First-principles data

| formula | symmetry | system | functional | result |
|---|---|---|---|---|
| sodium metathioantimonite | - | (001)-cut slab, thickness of about 11 Å, with substitution of the outermost Na by Ag | HSE06 hybrid DFT | electron affinity (EA) 4.57 eV |
| Pd7Al | Fm-3m, no. 225 | V_Pd⁰ (next to 12 Pd), 32-atom supercell | r2SCAN meta-GGA | electronic DOS in a window of about ±0.4 eV centered on the Fermi energy 1.091 states/eV per atom |
| MgAg6Al | P4/mmm | Hg substituting for Al, 1 in 4 | r2SCAN meta-GGA | energy of substitution 0.24 eV |
| Ba2As | Pnma | neutral Ba vacancy (10-fold site), 24-atom cell | mTASK | electronic DOS in a window of about ±0.4 eV centered on the Fermi energy 0.434 states/eV per atom |